First-principles data

Q: What does r2SCAN with a full core hole give for an O atom (neighbours Ga at 1.91 Å (which has 4 O), In at 2.05 Å (5 O), In at 2.25 Å (5 O), In at 2.65 Å (6 O)) in low-density non-crystalline InGaZnO4 (mass density 4.75 g/cm³) (non-defective cell, melt-quench realization 2, spectrum broadened by 1 eV, photon energies calibrated using the experimental ZnO peak) (remark: such values missed their lab check; a learned potential made the glass)?
A: The onset of the O K-edge absorption (where the cross-section reaches 0.25 Mb) is 531.66 eV, the centroid of the O K-edge absorption (over 528 to 548 eV) is 538.15 eV, the peak energy of the O K-edge absorption (1st of 2 peaks) is 534.0 eV and the peak energy of the O K-edge absorption (2nd of 2 peaks) is 538.4 eV.